Relaxed structures from a DFT study of Ta substituting for Si at the coincidence interface of tetragonal MoSi2(110) with Ti-terminated TiN(111)

They can include metastable forms and reference structures, such as a clean host or a free molecule. Learned potentials proposed many of the starting structures, and made any amorphous part.

A periodic cell (Mo24N27Si47TaTi36), relaxed in r2SCAN with the first 30 atoms held:
135
Lattice="9.0347 0 0 4.4959 7.8367 0 1.122 0.6498 23.1592" pbc="T T T"
N 4.575 0.824 18.735
N 7.619 0.826 18.731
N 10.599 6.022 18.735
N 1.582 0.815 18.808
N 3.077 3.427 18.798
N 6.093 3.426 18.796
N 9.101 3.43 18.808
N 4.576 6.045 18.796
N 7.597 6.046 18.795
Ti 10.593 7.781 19.708
Ti 4.598 2.538 19.904
Ti 7.581 2.529 19.942
Ti 9.111 5.201 19.949
Ti 12.098 5.189 19.904
Ti 7.618 7.779 19.949
Ti 13.574 7.781 19.942
Ti 10.602 2.553 20.034
Ti 6.102 5.18 20.008
Si 3.794 1.314 22.154
Si 8.425 1.292 22.162
Si 6.063 2.586 22.18
Si 10.635 5.101 22.154
Si 12.868 6.437 22.18
Si 8.304 6.455 22.191
Mo 10.596 7.782 22.228
Mo 3.839 3.869 22.322
Mo 8.341 3.868 22.303
Mo 6.079 7.775 22.303
Si 10.629 2.568 22.502
Si 6.068 5.16 22.481
Mo 3.829 1.239 1.334
Si 6.086 2.552 1.339
Si 8.333 3.859 1.34
Mo 10.588 5.169 1.334
Si 3.815 6.473 1.339
Si 8.342 6.477 1.29
Si 6.066 7.772 1.34
Si 10.575 7.77 1.286
Mo 8.329 1.236 1.374
Si 1.592 2.567 1.41
Si 3.799 3.846 1.401
Mo 6.091 5.173 1.376
Si 2.701 0.586 3.603
Si 7.2 0.583 3.604
Si 4.927 1.875 3.601
Si 9.44 1.88 3.616
Mo 2.679 3.197 3.618
Mo 7.195 3.192 3.614
Si 4.953 4.513 3.623
Si 9.461 4.515 3.603
Si 7.181 5.805 3.619
Si 11.685 5.804 3.601
Mo 4.922 7.116 3.614
Mo 9.439 7.112 3.6
Mo 3.795 1.229 5.867
Mo 8.309 1.225 5.863
Si 6.06 2.549 5.864
Si 10.585 2.543 5.86
Si 3.788 3.839 5.873
Si 8.292 3.841 5.878
Mo 6.051 5.15 5.869
Mo 10.562 5.144 5.867
Si 8.309 6.458 5.855
Si 12.835 6.452 5.864
Si 6.031 7.745 5.878
Si 10.529 7.743 5.854
Si 7.175 0.568 8.064
Si 9.386 1.848 8.052
Si 4.914 1.87 8.136
Mo 2.684 3.199 8.085
Mo 7.155 3.193 8.14
Si 11.675 5.795 8.136
Mo 4.903 7.08 8.14
Mo 9.394 7.086 8.109
Si 2.655 0.584 8.158
Si 4.911 4.489 8.158
Si 9.436 4.476 8.158
Si 7.154 5.788 8.167
Si 10.535 7.747 10.172
Mo 8.22 1.173 10.285
Mo 3.815 1.204 10.364
Ta 10.473 2.478 10.364
Si 8.226 3.84 10.447
Mo 5.994 5.115 10.399
Mo 10.551 5.174 10.364
Si 5.997 7.687 10.447
Si 6.061 2.476 10.489
Si 3.744 3.814 10.463
Si 8.311 6.458 10.502
Si 12.772 6.489 10.49
Ti 4.638 2.606 12.74
Ti 7.62 2.576 12.746
Ti 9.103 5.183 12.737
Ti 12.175 5.19 12.74
Ti 7.598 7.782 12.737
Ti 10.631 7.803 12.654
Ti 13.633 7.794 12.746
Ti 10.706 2.614 12.916
Ti 6.129 5.197 12.93
N 3.154 1.675 13.914
N 6.122 1.709 13.879
N 9.14 1.707 13.902
N 4.61 4.316 13.94
N 7.635 4.303 13.929
N 10.63 4.367 13.914
N 6.104 6.947 13.929
N 9.114 6.925 13.869
N 12.136 6.924 13.879
Ti 1.603 0.812 15.13
Ti 4.623 0.833 15.057
Ti 7.63 0.833 15.053
Ti 6.117 3.428 15.121
Ti 3.116 3.45 15.124
Ti 9.11 3.452 15.13
Ti 4.59 6.064 15.122
Ti 7.624 6.061 15.124
Ti 10.63 6.06 15.057
N 4.596 2.566 16.345
N 7.627 2.565 16.344
N 9.118 5.172 16.344
N 12.12 5.174 16.345
N 7.595 7.799 16.345
N 10.613 7.793 16.307
N 13.628 7.804 16.345
N 10.627 2.568 16.36
N 6.105 5.182 16.373
Ti 6.11 1.707 17.541
Ti 9.082 6.905 17.542
Ti 12.128 6.915 17.541
Ti 3.094 1.693 17.593
Ti 9.11 1.689 17.599
Ti 4.6 4.31 17.619
Ti 7.595 4.305 17.634
Ti 10.616 4.306 17.593
Ti 6.086 6.91 17.634

A slab (Mo24N27Si47TaTi36, net moment 5.3 μB), relaxed in r2SCAN with the first 30 atoms held:
135
Lattice="9.0347 0 0 4.4959 7.8367 0 0 0 33.79" pbc="T T F"
N 1.582 0.814 12.535
N 4.575 0.823 12.461
N 7.62 0.825 12.458
N 3.077 3.426 12.525
N 6.094 3.425 12.522
N 9.102 3.429 12.535
N 4.577 6.044 12.522
N 7.598 6.045 12.522
N 10.599 6.021 12.461
Ti 10.594 7.78 13.434
Ti 4.599 2.537 13.63
Ti 3.063 5.188 13.63
Ti 7.581 2.528 13.669
Ti 6.103 5.179 13.734
Ti 9.111 5.2 13.676
Ti 4.539 7.78 13.669
Ti 7.618 7.778 13.676
Ti 1.567 2.552 13.761
Si 3.794 1.313 15.881
Si 8.425 1.291 15.889
Si 6.064 2.585 15.906
Si 10.635 5.1 15.881
Si 3.833 6.436 15.906
Si 8.305 6.454 15.917
Mo 3.84 3.868 16.049
Mo 8.342 3.867 16.03
Mo 6.08 7.774 16.03
Mo 10.596 7.781 15.954
Si 1.594 2.567 16.229
Si 6.069 5.159 16.208
Ti 1.579 2.559 6.502
Ti 4.592 2.563 6.504
Ti 7.603 2.562 6.503
Ti 3.082 5.17 6.504
Ti 6.09 5.171 6.504
Ti 9.098 5.17 6.503
Ti 4.58 7.781 6.503
Ti 7.586 7.782 6.503
Ti 10.6 7.784 6.504
N 3.084 1.689 7.61
N 6.099 1.69 7.606
N 9.113 1.689 7.611
N 4.586 4.3 7.612
N 7.597 4.3 7.613
N 10.608 4.297 7.61
N 6.084 6.912 7.613
N 9.094 6.911 7.607
N 12.109 6.911 7.606
Ti 1.583 0.816 8.828
Ti 4.592 0.818 8.804
Ti 7.609 0.818 8.804
Ti 3.081 3.429 8.822
Ti 6.093 3.43 8.821
Ti 9.104 3.43 8.828
Ti 4.581 6.041 8.821
Ti 7.59 6.04 8.821
Ti 10.603 6.038 8.804
N 10.598 7.782 10.044
N 1.576 2.557 10.074
N 4.58 2.564 10.066
N 7.611 2.565 10.067
N 3.078 5.159 10.066
N 6.091 5.172 10.086
N 9.097 5.159 10.066
N 4.586 7.787 10.067
N 7.576 7.786 10.066
Ti 3.087 1.688 11.317
Ti 6.101 1.704 11.27
Ti 9.103 1.684 11.323
Ti 4.595 4.305 11.336
Ti 10.609 4.3 11.317
Ti 9.075 6.9 11.271
Ti 12.122 6.906 11.27
Ti 7.588 4.3 11.351
Ti 6.08 6.904 11.351
Si 2.709 0.593 18.236
Si 7.217 0.592 18.184
Mo 4.966 1.897 18.224
Si 7.222 3.208 18.235
Si 9.471 4.517 18.235
Mo 11.726 5.826 18.224
Si 4.952 7.13 18.235
Si 9.479 7.134 18.189
Mo 9.465 1.895 18.267
Si 2.725 3.222 18.307
Si 4.936 4.503 18.298
Mo 7.229 5.83 18.264
Si 3.851 1.25 20.505
Si 8.355 1.249 20.521
Si 1.557 2.545 20.53
Si 6.08 2.541 20.503
Mo 3.829 3.862 20.519
Mo 8.345 3.861 20.508
Si 6.098 5.178 20.526
Si 10.611 5.181 20.503
Si 3.808 6.473 20.501
Si 8.336 6.473 20.523
Mo 6.076 7.779 20.504
Mo 10.595 7.78 20.498
Si 2.694 0.588 22.772
Si 7.215 0.593 22.776
Mo 4.96 1.902 22.764
Mo 9.481 1.894 22.769
Si 2.708 3.212 22.79
Si 7.221 3.209 22.768
Si 4.953 4.511 22.787
Si 9.461 4.508 22.764
Mo 7.208 5.827 22.769
Mo 11.733 5.822 22.764
Si 4.959 7.133 22.785
Si 9.478 7.134 22.78
Si 6.076 2.547 25.04
Mo 3.826 3.856 25.016
Mo 8.34 3.858 24.979
Si 10.609 5.173 25.02
Mo 6.077 7.78 25.043
Mo 10.587 7.78 25.014
Si 3.837 1.25 25.065
Si 8.355 1.248 25.102
Si 1.556 2.553 25.052
Si 6.085 5.171 25.103
Si 3.783 6.452 25.053
Si 8.33 6.461 25.051
Mo 4.957 1.898 27.185
Mo 9.474 1.957 27.234
Si 9.435 4.492 27.189
Mo 7.257 5.788 27.234
Mo 11.673 5.788 27.22
Si 2.74 3.189 27.274
Si 7.221 3.21 27.256
Si 9.469 7.17 27.273
Ta 4.936 7.119 27.417
Si 2.691 0.586 27.475
Si 7.155 0.588 27.451
Si 4.914 4.457 27.453

A slab (Mo24N27Si47TaTi36, net moment 5.3 μB), relaxed in r2SCAN with the first 30 atoms held:
135
Lattice="9.0347 0 0 4.4959 7.8367 0 0 0 33.79" pbc="T T F"
N 1.582 0.814 12.535
N 4.575 0.823 12.461
N 7.62 0.825 12.458
N 3.077 3.426 12.525
N 6.094 3.425 12.522
N 9.102 3.429 12.535
N 4.577 6.044 12.522
N 7.598 6.045 12.522
N 10.599 6.021 12.461
Ti 10.594 7.78 13.434
Ti 4.599 2.537 13.63
Ti 3.063 5.188 13.63
Ti 7.581 2.528 13.669
Ti 6.103 5.179 13.734
Ti 9.111 5.2 13.676
Ti 4.539 7.78 13.669
Ti 7.618 7.778 13.676
Ti 1.567 2.552 13.761
Si 3.794 1.313 15.881
Si 8.425 1.291 15.889
Si 6.064 2.585 15.906
Si 10.635 5.1 15.881
Si 3.833 6.436 15.906
Si 8.305 6.454 15.917
Mo 3.84 3.868 16.049
Mo 8.342 3.867 16.03
Mo 6.08 7.774 16.03
Mo 10.596 7.781 15.954
Si 1.594 2.567 16.229
Si 6.069 5.159 16.208
Ti 1.579 2.559 6.502
Ti 4.592 2.563 6.504
Ti 7.603 2.562 6.503
Ti 3.082 5.17 6.504
Ti 6.09 5.171 6.504
Ti 9.098 5.17 6.503
Ti 4.58 7.781 6.503
Ti 7.586 7.782 6.503
Ti 10.6 7.784 6.504
N 3.084 1.689 7.61
N 6.099 1.69 7.606
N 9.113 1.689 7.611
N 4.586 4.3 7.612
N 7.597 4.3 7.613
N 10.608 4.297 7.61
N 6.084 6.912 7.613
N 9.094 6.911 7.607
N 12.109 6.911 7.606
Ti 1.584 0.817 8.828
Ti 4.592 0.818 8.804
Ti 7.609 0.818 8.804
Ti 3.081 3.428 8.822
Ti 6.093 3.43 8.821
Ti 9.105 3.429 8.828
Ti 4.581 6.041 8.821
Ti 7.59 6.04 8.821
Ti 10.603 6.038 8.804
N 10.598 7.782 10.044
N 1.576 2.557 10.074
N 4.581 2.565 10.066
N 7.611 2.565 10.067
N 3.078 5.159 10.066
N 6.091 5.172 10.086
N 9.097 5.159 10.066
N 4.586 7.787 10.067
N 7.576 7.786 10.066
Ti 3.087 1.688 11.316
Ti 6.101 1.704 11.27
Ti 9.103 1.684 11.323
Ti 4.594 4.305 11.335
Ti 10.609 4.3 11.316
Ti 9.075 6.9 11.271
Ti 12.122 6.907 11.27
Ti 7.588 4.3 11.351
Ti 6.08 6.904 11.351
Si 2.71 0.593 18.234
Si 7.218 0.592 18.18
Mo 4.967 1.899 18.227
Si 7.224 3.21 18.236
Si 9.472 4.518 18.234
Mo 11.728 5.825 18.227
Si 4.954 7.131 18.236
Si 9.48 7.135 18.188
Mo 9.467 1.894 18.268
Si 2.727 3.224 18.305
Si 4.938 4.504 18.295
Mo 7.229 5.831 18.267
Si 3.852 1.249 20.505
Si 8.355 1.25 20.512
Si 1.559 2.547 20.523
Si 6.084 2.542 20.5
Mo 3.831 3.863 20.524
Mo 8.348 3.862 20.511
Si 6.103 5.179 20.529
Si 10.608 5.182 20.505
Si 3.806 6.475 20.5
Si 8.337 6.473 20.521
Mo 6.078 7.781 20.511
Mo 10.592 7.779 20.496
Si 2.694 0.608 22.796
Si 7.209 0.587 22.767
Mo 4.973 1.899 22.763
Mo 9.459 1.89 22.761
Si 2.73 3.226 22.763
Si 7.215 3.217 22.77
Si 4.957 4.515 22.789
Si 9.477 4.496 22.796
Mo 7.22 5.826 22.776
Mo 11.73 5.831 22.763
Si 4.955 7.12 22.77
Si 9.475 7.132 22.766
Mo 8.3 3.871 25.026
Mo 6.062 7.736 25.026
Mo 10.599 7.783 25.022
Si 3.907 1.228 25.067
Si 8.331 1.236 25.076
Si 6.077 2.548 25.078
Mo 3.87 3.886 25.054
Si 6.105 5.18 25.066
Si 10.618 5.24 25.067
Si 3.807 6.466 25.078
Si 8.327 6.467 25.072
Ta 1.585 2.562 25.18
Mo 4.966 1.878 27.232
Mo 7.226 5.829 27.213
Mo 11.708 5.835 27.231
Si 2.659 0.616 27.319
Si 7.166 0.562 27.345
Mo 9.423 1.869 27.315
Si 7.219 3.234 27.331
Si 4.946 4.509 27.332
Si 9.466 4.463 27.319
Si 4.971 7.115 27.332
Si 9.479 7.135 27.334
Si 2.779 3.254 27.528

A slab (Mo24N27Si47TaTi36, net moment 4.6 μB), relaxed in r2SCAN with the first 30 atoms held:
135
Lattice="9.0347 0 0 4.4959 7.8367 0 0 0 33.79" pbc="T T F"
N 1.582 0.814 12.535
N 4.575 0.823 12.461
N 7.62 0.825 12.458
N 3.077 3.426 12.525
N 6.094 3.425 12.522
N 9.102 3.429 12.535
N 4.577 6.044 12.522
N 7.598 6.045 12.522
N 10.599 6.021 12.461
Ti 10.594 7.78 13.434
Ti 4.599 2.537 13.63
Ti 3.063 5.188 13.63
Ti 7.581 2.528 13.669
Ti 6.103 5.179 13.734
Ti 9.111 5.2 13.676
Ti 4.539 7.78 13.669
Ti 7.618 7.778 13.676
Ti 1.567 2.552 13.761
Si 3.794 1.313 15.881
Si 8.425 1.291 15.889
Si 6.064 2.585 15.906
Si 10.635 5.1 15.881
Si 3.833 6.436 15.906
Si 8.305 6.454 15.917
Mo 3.84 3.868 16.049
Mo 8.342 3.867 16.03
Mo 6.08 7.774 16.03
Mo 10.596 7.781 15.954
Si 1.594 2.567 16.229
Si 6.069 5.159 16.208
Ta 4.605 6.039 4.506
Ti 1.582 2.556 6.487
Ti 4.592 2.588 6.476
Ti 7.601 2.562 6.49
Ti 3.145 5.205 6.507
Ti 6.031 5.207 6.514
Ti 9.098 5.171 6.489
Ti 4.582 7.71 6.509
Ti 7.562 7.767 6.474
Ti 10.623 7.77 6.478
N 3.091 1.684 7.583
N 6.092 1.685 7.58
N 9.113 1.706 7.592
N 7.613 4.291 7.596
N 10.594 4.288 7.589
N 9.094 6.919 7.581
N 4.587 4.296 7.657
N 6.089 6.913 7.659
N 12.106 6.914 7.651
Ti 1.585 0.83 8.818
Ti 4.592 0.818 8.786
Ti 7.608 0.833 8.796
Ti 3.07 3.421 8.812
Ti 6.105 3.421 8.813
Ti 9.105 3.429 8.821
Ti 7.605 6.035 8.814
Ti 10.591 6.032 8.795
Ti 4.58 6.041 8.892
N 10.597 7.783 10.037
N 1.576 2.557 10.073
N 4.58 2.563 10.058
N 7.611 2.565 10.066
N 3.071 5.154 10.072
N 6.097 5.168 10.092
N 9.098 5.159 10.065
N 4.587 7.796 10.073
N 7.578 7.787 10.059
Ti 3.089 1.687 11.313
Ti 6.099 1.703 11.268
Ti 9.103 1.68 11.316
Ti 4.595 4.301 11.339
Ti 7.586 4.302 11.345
Ti 10.613 4.303 11.309
Ti 9.075 6.902 11.269
Ti 12.118 6.908 11.272
Ti 6.083 6.906 11.355
Si 2.712 0.594 18.235
Si 7.22 0.593 18.184
Mo 4.968 1.899 18.221
Si 7.224 3.21 18.238
Si 9.474 4.519 18.236
Mo 11.728 5.827 18.221
Si 4.952 7.131 18.238
Si 9.481 7.135 18.191
Mo 9.467 1.895 18.265
Si 2.727 3.223 18.308
Si 4.939 4.505 18.298
Mo 7.231 5.832 18.262
Si 3.852 1.251 20.506
Si 8.357 1.251 20.524
Si 1.561 2.547 20.528
Si 6.086 2.545 20.502
Mo 3.831 3.865 20.515
Mo 8.35 3.864 20.504
Si 6.102 5.179 20.529
Si 10.614 5.183 20.509
Si 3.81 6.474 20.503
Si 8.339 6.474 20.52
Mo 6.08 7.781 20.502
Mo 10.598 7.78 20.494
Mo 4.971 1.908 22.748
Si 2.698 0.59 22.792
Si 7.224 0.594 22.781
Mo 9.478 1.91 22.76
Si 2.709 3.214 22.779
Si 7.233 3.216 22.774
Si 4.959 4.518 22.791
Si 9.47 4.513 22.78
Mo 7.22 5.816 22.76
Mo 11.738 5.825 22.77
Si 4.961 7.134 22.771
Si 9.48 7.134 22.768
Si 3.846 1.255 25.026
Si 6.092 2.556 25.031
Mo 3.833 3.857 25.001
Mo 8.353 3.865 25.012
Mo 6.107 7.797 24.968
Mo 10.592 7.786 24.999
Si 8.386 1.228 25.09
Si 1.557 2.548 25.064
Si 6.083 5.208 25.091
Si 10.632 5.186 25.063
Si 3.831 6.48 25.098
Si 8.326 6.464 25.063
Si 2.692 0.586 27.229
Mo 4.95 1.894 27.156
Mo 9.463 1.918 27.233
Si 9.467 4.511 27.249
Mo 7.217 5.797 27.234
Mo 11.745 5.83 27.222
Si 7.174 0.615 27.298
Si 2.741 3.204 27.264
Si 7.197 3.196 27.264
Si 4.946 4.46 27.299
Si 9.483 7.164 27.263

A slab (Mo24N27Si47TaTi36, net moment 4.7 μB), relaxed in r2SCAN with the first 30 atoms held:
135
Lattice="9.0347 0 0 4.4959 7.8367 0 0 0 33.79" pbc="T T F"
N 1.582 0.814 12.535
N 4.575 0.823 12.461
N 7.62 0.825 12.458
N 3.077 3.426 12.525
N 6.094 3.425 12.522
N 9.102 3.429 12.535
N 4.577 6.044 12.522
N 7.598 6.045 12.522
N 10.599 6.021 12.461
Ti 10.594 7.78 13.434
Ti 4.599 2.537 13.63
Ti 3.063 5.188 13.63
Ti 7.581 2.528 13.669
Ti 6.103 5.179 13.734
Ti 9.111 5.2 13.676
Ti 4.539 7.78 13.669
Ti 7.618 7.778 13.676
Ti 1.567 2.552 13.761
Si 3.794 1.313 15.881
Si 8.425 1.291 15.889
Si 6.064 2.585 15.906
Si 10.635 5.1 15.881
Si 3.833 6.436 15.906
Si 8.305 6.454 15.917
Mo 3.84 3.868 16.049
Mo 8.342 3.867 16.03
Mo 6.08 7.774 16.03
Mo 10.596 7.781 15.954
Si 1.594 2.567 16.229
Si 6.069 5.159 16.208
Ta 12.124 6.896 4.502
Ti 7.603 2.529 6.476
Ti 1.58 2.557 6.49
Ti 4.593 2.562 6.492
Ti 3.08 5.232 6.526
Ti 6.058 5.188 6.476
Ti 9.129 5.186 6.476
Ti 10.658 7.749 6.52
Ti 4.526 7.751 6.524
Ti 7.586 7.782 6.492
N 3.085 1.688 7.601
N 6.103 1.703 7.594
N 9.109 1.704 7.6
N 4.601 4.296 7.601
N 7.598 4.3 7.563
N 10.594 4.292 7.599
N 6.096 6.901 7.602
N 9.084 6.9 7.595
N 12.11 6.912 7.736
Ti 1.584 0.816 8.817
Ti 4.594 0.817 8.791
Ti 7.608 0.838 8.829
Ti 3.082 3.429 8.812
Ti 6.103 3.435 8.801
Ti 9.097 3.434 8.807
Ti 4.599 6.031 8.846
Ti 7.591 6.029 8.801
Ti 10.586 6.029 8.829
N 1.573 2.559 10.067
N 4.583 2.565 10.058
N 7.611 2.571 10.07
N 3.078 5.154 10.075
N 6.096 5.168 10.088
N 9.092 5.156 10.068
N 4.592 7.79 10.077
N 7.577 7.783 10.058
N 10.594 7.785 10.053
Ti 3.088 1.688 11.309
Ti 6.097 1.705 11.27
Ti 9.107 1.685 11.324
Ti 4.594 4.302 11.336
Ti 7.588 4.3 11.34
Ti 10.61 4.296 11.318
Ti 9.072 6.903 11.27
Ti 12.123 6.906 11.275
Ti 6.082 6.906 11.351
Si 2.711 0.594 18.235
Si 7.219 0.592 18.184
Mo 4.967 1.898 18.221
Si 7.223 3.209 18.237
Si 9.473 4.518 18.236
Mo 11.727 5.826 18.221
Si 4.951 7.13 18.237
Si 9.479 7.134 18.191
Mo 9.466 1.894 18.265
Si 2.725 3.223 18.308
Si 4.938 4.504 18.298
Mo 7.229 5.831 18.262
Si 3.85 1.249 20.506
Si 8.355 1.25 20.523
Si 1.558 2.546 20.528
Si 6.084 2.544 20.502
Mo 3.829 3.863 20.515
Mo 8.347 3.863 20.504
Si 6.099 5.177 20.528
Si 10.612 5.181 20.509
Si 3.808 6.473 20.503
Si 8.337 6.473 20.521
Mo 6.077 7.78 20.502
Mo 10.596 7.779 20.494
Mo 4.968 1.905 22.748
Si 2.695 0.588 22.792
Si 7.221 0.592 22.781
Mo 9.475 1.908 22.76
Si 2.706 3.212 22.779
Si 7.23 3.214 22.774
Si 4.956 4.516 22.792
Si 9.467 4.511 22.781
Mo 7.217 5.814 22.76
Mo 11.735 5.823 22.77
Si 4.958 7.132 22.771
Si 9.477 7.132 22.768
Si 3.842 1.252 25.025
Si 6.089 2.553 25.032
Mo 3.829 3.854 25.002
Mo 8.349 3.863 25.013
Mo 6.103 7.795 24.968
Mo 10.588 7.784 24.999
Si 8.382 1.225 25.09
Si 1.553 2.545 25.064
Si 6.079 5.205 25.091
Si 10.628 5.183 25.063
Si 3.828 6.477 25.098
Si 8.322 6.462 25.063
Si 2.687 0.584 27.229
Mo 4.945 1.891 27.156
Mo 9.458 1.915 27.233
Si 9.463 4.508 27.249
Mo 7.213 5.795 27.234
Mo 11.741 5.828 27.222
Si 7.169 0.612 27.298
Si 2.737 3.201 27.264
Si 7.193 3.194 27.264
Si 4.942 4.457 27.299
Si 9.479 7.161 27.263

A slab (Mo24N27Si47TaTi36, net moment 0.3 μB), relaxed in r2SCAN with the first 30 atoms held:
135
Lattice="9.0347 0 0 4.4959 7.8367 0 0 0 33.79" pbc="T T F"
N 1.582 0.814 12.535
N 4.575 0.823 12.461
N 7.62 0.825 12.458
N 3.077 3.426 12.525
N 6.094 3.425 12.522
N 9.102 3.429 12.535
N 4.577 6.044 12.522
N 7.598 6.045 12.522
N 10.599 6.021 12.461
Ti 10.594 7.78 13.434
Ti 4.599 2.537 13.63
Ti 3.063 5.188 13.63
Ti 7.581 2.528 13.669
Ti 6.103 5.179 13.734
Ti 9.111 5.2 13.676
Ti 4.539 7.78 13.669
Ti 7.618 7.778 13.676
Ti 1.567 2.552 13.761
Si 3.794 1.313 15.881
Si 8.425 1.291 15.889
Si 6.064 2.585 15.906
Si 10.635 5.1 15.881
Si 3.833 6.436 15.906
Si 8.305 6.454 15.917
Mo 3.84 3.868 16.049
Mo 8.342 3.867 16.03
Mo 6.08 7.774 16.03
Mo 10.596 7.781 15.954
Si 1.594 2.567 16.229
Si 6.069 5.159 16.208
Ta 4.605 6.036 4.506
Ti 1.583 2.556 6.489
Ti 4.592 2.592 6.469
Ti 7.6 2.561 6.492
Ti 3.141 5.204 6.513
Ti 6.034 5.205 6.52
Ti 9.098 5.173 6.492
Ti 4.582 7.714 6.514
Ti 7.559 7.766 6.467
Ti 10.625 7.768 6.471
N 3.091 1.685 7.581
N 6.092 1.685 7.578
N 9.113 1.707 7.592
N 7.613 4.291 7.596
N 10.593 4.288 7.59
N 9.094 6.919 7.578
N 4.587 4.296 7.657
N 6.088 6.914 7.659
N 12.106 6.914 7.65
Ti 1.584 0.828 8.82
Ti 4.592 0.818 8.781
Ti 7.608 0.831 8.797
Ti 3.071 3.422 8.814
Ti 6.104 3.422 8.815
Ti 9.105 3.429 8.822
Ti 7.603 6.035 8.816
Ti 10.592 6.032 8.796
Ti 4.58 6.041 8.891
N 10.596 7.783 10.036
N 1.576 2.557 10.073
N 4.58 2.562 10.057
N 7.611 2.565 10.066
N 3.07 5.154 10.071
N 6.097 5.168 10.091
N 9.098 5.159 10.065
N 4.587 7.796 10.073
N 7.578 7.788 10.058
Ti 3.089 1.687 11.312
Ti 6.098 1.703 11.267
Ti 9.103 1.68 11.317
Ti 4.595 4.301 11.34
Ti 7.586 4.301 11.346
Ti 10.612 4.302 11.311
Ti 9.075 6.903 11.268
Ti 12.118 6.908 11.272
Ti 6.084 6.906 11.355
Si 2.711 0.594 18.235
Si 7.219 0.592 18.184
Mo 4.968 1.899 18.221
Si 7.223 3.209 18.238
Si 9.473 4.518 18.236
Mo 11.727 5.826 18.221
Si 4.952 7.13 18.238
Si 9.48 7.134 18.191
Mo 9.466 1.894 18.265
Si 2.726 3.223 18.308
Si 4.938 4.504 18.298
Mo 7.23 5.831 18.262
Si 3.851 1.25 20.506
Si 8.356 1.25 20.524
Si 1.559 2.546 20.528
Si 6.085 2.544 20.502
Mo 3.829 3.864 20.515
Mo 8.348 3.863 20.504
Si 6.1 5.177 20.529
Si 10.613 5.182 20.509
Si 3.808 6.473 20.503
Si 8.338 6.473 20.521
Mo 6.078 7.78 20.502
Mo 10.596 7.779 20.494
Mo 4.969 1.906 22.748
Si 2.696 0.588 22.792
Si 7.222 0.593 22.781
Mo 9.475 1.908 22.76
Si 2.707 3.212 22.779
Si 7.231 3.215 22.775
Si 4.957 4.516 22.791
Si 9.468 4.511 22.781
Mo 7.218 5.815 22.76
Mo 11.736 5.823 22.77
Si 4.959 7.132 22.771
Si 9.478 7.133 22.768
Si 3.843 1.253 25.025
Si 6.09 2.554 25.032
Mo 3.831 3.855 25.001
Mo 8.35 3.863 25.013
Mo 6.104 7.795 24.968
Mo 10.589 7.784 24.999
Si 8.383 1.226 25.09
Si 1.554 2.545 25.064
Si 6.081 5.206 25.091
Si 10.629 5.183 25.063
Si 3.829 6.478 25.098
Si 8.323 6.462 25.063
Si 2.689 0.584 27.229
Mo 4.947 1.892 27.155
Mo 9.46 1.916 27.234
Si 9.464 4.509 27.25
Mo 7.214 5.795 27.234
Mo 11.742 5.828 27.221
Si 7.17 0.613 27.298
Si 2.738 3.202 27.264
Si 7.194 3.194 27.264
Si 4.944 4.458 27.299
Si 9.48 7.161 27.263
